Simulation summary

Formula & Space group & Case & Theory & Remark & ²⁷Al quadrupolar coupling constant [MHz] & Voronoi spin population of the atom [electrons] \\
\hline
wurtzite aluminum nitride & - & O–Y defect pair (O_N–Y_Al), charge 0, spin 1/2, about C1 symmetry, nucleus: Al with 4 N at 1.85 to 1.90 Å, 5.37 Å from the atom with the most spin & PBEsol on HSE06 geometries & this charge is never the stable one & -2.03 & 0.005 \\
α-aluminum oxide & No. 167 & C–Ga defect pair (C_O–Ga_Al), charge +1, spin 1/2, about C1 symmetry, nucleus: Al with 5 O at 1.87 to 2.01 Å and 1 C at 1.94 Å, 1.94 Å from the atom with the most spin & PBEsol on HSE06 geometries & this charge is never the stable one & -12.2 & 0.002 \\